Simulation summary

Compound & Space group & Method & Result \\
\hline
SrPtAl & P4/nmm, no. 129 & r2SCAN & interband ε2 (0.5 eV) 42; interband ε2 (0.75 eV) 20; interband ε2 (1 eV) 17; interband ε2 (1.25 eV) 20; interband ε2 (1.5 eV) 14; interband ε2 (2 eV) 15 \\
Sc2MnC3 (scandium manganese carbide) & Pbam & r2SCAN & mean Bader charge (Sc) 1.71 e; mean Bader charge (Mn) 0.89 e; mean Bader charge (C) -1.44 e \\